First-principles data

We ran DFT (r2SCAN) on the hydrogen interstitial paired with gallium-site cadmium in wurtzite GaN (P6₃mc) (charge 0, Cs symmetry, local vibrational mode: the 2nd highest of 4, a bend or wag of H across its bond to N) and found that its mode kinetic energy fraction on the defect H is 0.97 and its vibration angle of the defect's H atom with respect to the c-axis is 20 degrees. We ran rev-vdW-DF2 on AlH(CH₃)₂Br adsorbed on the Al-terminated Al₃Ta(110) surface and found that its shortest adsorbate-to-substrate Br–Al bond distance is 2.60 Å, its shortest adsorbate-to-substrate H–Al bond distance is 1.73 Å, its Al–Br bond length in the adsorbate is 2.47 Å, its Al–C bond length in the adsorbate is 1.96 Å and its Al–H bond length in the adsorbate is 1.71 Å.